PBEsol+DMFT predicts that Fe2NiPd (P4/nmm) has a largest lasting moment of a d shell in the paramagnet of 2.524 μB and a largest instantaneous moment of a d shell of 2.756 μB.

PBEsol+DMFT gives CuCo5 (Cmmm) (+0.75% biaxial strain in the (100) plane) a largest lasting moment of a d shell in the paramagnet of 1.267 μB, a largest instantaneous moment of a d shell of 1.739 μB and a mass enhancement of the quasiparticles of 3.052.

PBEsol+DMFT predicts that Ru4IrRhSi2 (P-4m2) has a largest lasting moment of a d shell in the paramagnet of 0.335 μB, a largest instantaneous moment of a d shell of 1.586 μB and a mass enhancement of the quasiparticles of 1.309.

PBEsol+DMFT gives CoCu2 (P-3m1) (-3% biaxial strain in the (0001) plane) a largest lasting moment of a d shell in the paramagnet of 0.807 μB, a largest instantaneous moment of a d shell of 1.579 μB and a mass enhancement of the quasiparticles of 2.374.

PBEsol+DMFT gives Ta2VSnSe8 (P3m1) (-1% uniaxial strain along [11-20]) a largest lasting moment of a d shell in the paramagnet of 1.241 μB, a largest instantaneous moment of a d shell of 2.143 μB and a mass enhancement of the quasiparticles of 1.732.

PBEsol+DMFT predicts that Mn4NiAl5 (P4/mmm) (+2% biaxial strain in the (100) plane, other dimensions held) has a largest lasting moment of a d shell in the paramagnet of 2.733 μB and a largest instantaneous moment of a d shell of 3.090 μB.

PBEsol+DMFT gives Heusler HfCo2Ga a largest lasting moment of a d shell in the paramagnet of 0.384 μB, a largest instantaneous moment of a d shell of 1.424 μB and a mass enhancement of the quasiparticles of 1.732.

PBEsol+DMFT predicts that FeCo2Rh (I-4m2) has a largest lasting moment of a d shell in the paramagnet of 1.792 μB, a largest instantaneous moment of a d shell of 2.402 μB and a mass enhancement of the quasiparticles of 2.704.

PBEsol+DMFT gives HfNbSe2Te2 (C2/m) (+0.5% biaxial strain in the (100) plane) a largest lasting moment of a d shell in the paramagnet of 0.286 μB, a largest instantaneous moment of a d shell of 1.759 μB and a mass enhancement of the quasiparticles of 1.153.

PBEsol+DMFT gives MnCo5Tl6 (Cmmm) (+1% biaxial strain in the (001) plane) a largest lasting moment of a d shell in the paramagnet of 3.419 μB and a largest instantaneous moment of a d shell of 3.570 μB.

PBEsol+DMFT gives Mn6FeGaO2 (Fm-3m) a largest lasting moment of a d shell in the paramagnet of 2.664 μB and a largest instantaneous moment of a d shell of 3.100 μB.

PBEsol+DMFT predicts that CrTa4NbGe6 (P2/m) has a largest lasting moment of a d shell in the paramagnet of 3.314 μB and a largest instantaneous moment of a d shell of 3.566 μB.

PBEsol+DMFT predicts that Sr2Rh4NiP3 (P-4m2) has a largest lasting moment of a d shell in the paramagnet of 0.235 μB, a largest instantaneous moment of a d shell of 1.186 μB and a mass enhancement of the quasiparticles of 1.337.

PBEsol+DMFT gives VSeTe (P-3m1) a largest lasting moment of a d shell in the paramagnet of 0.738 μB, a largest instantaneous moment of a d shell of 1.982 μB and a mass enhancement of the quasiparticles of 1.721.

PBEsol+DMFT predicts that VFeRhPt (Pmmm) (at 12 GPa) has a largest lasting moment of a d shell in the paramagnet of 0.916 μB, a largest instantaneous moment of a d shell of 2.038 μB and a mass enhancement of the quasiparticles of 1.783.

PBEsol+DMFT predicts that Ti6CuTe2 (P-62m) (on the lattice of Zr6CuTe2) has a largest lasting moment of a d shell in the paramagnet of 0.379 μB, a largest instantaneous moment of a d shell of 1.770 μB and a mass enhancement of the quasiparticles of 1.413.

PBEsol+DMFT predicts that FeAu2In (Pmmm) has a largest lasting moment of a d shell in the paramagnet of 2.420 μB and a largest instantaneous moment of a d shell of 2.627 μB.

PBEsol+DMFT predicts that HfTiVTe6 (P3m1) has a largest lasting moment of a d shell in the paramagnet of 1.555 μB, a largest instantaneous moment of a d shell of 2.326 μB and a mass enhancement of the quasiparticles of 2.295.

PBEsol+DMFT predicts that L12 VPd3 (+1.5% uniaxial strain along [001]) has a largest lasting moment of a d shell in the paramagnet of 1.708 μB, a largest instantaneous moment of a d shell of 2.426 μB and a mass enhancement of the quasiparticles of 2.587.

PBEsol+DMFT predicts that Zr3MoSe6 (R-3) has a largest lasting moment of a d shell in the paramagnet of 1.456 μB and a largest instantaneous moment of a d shell of 2.139 μB.

PBEsol+DMFT gives MnAu6Ag2 (C2/m) (-2.4% biaxial strain in the (100) plane) a largest lasting moment of a d shell in the paramagnet of 3.915 μB and a largest instantaneous moment of a d shell of 3.994 μB.

PBEsol+DMFT predicts that MoRh3Co2 (P-6m2) has a largest lasting moment of a d shell in the paramagnet of 1.132 μB, a largest instantaneous moment of a d shell of 1.780 μB and a mass enhancement of the quasiparticles of 2.412.

PBEsol+DMFT gives Zr3Fe2Ni (I4/mmm) a largest lasting moment of a d shell in the paramagnet of 0.337 μB, a largest instantaneous moment of a d shell of 1.732 μB and a mass enhancement of the quasiparticles of 1.335.

PBEsol+DMFT predicts that Ni3Pt4Cu (P4/mmm) (+3% uniaxial strain along [001]) has a largest lasting moment of a d shell in the paramagnet of 0.346 μB, a largest instantaneous moment of a d shell of 1.060 μB and a mass enhancement of the quasiparticles of 1.554.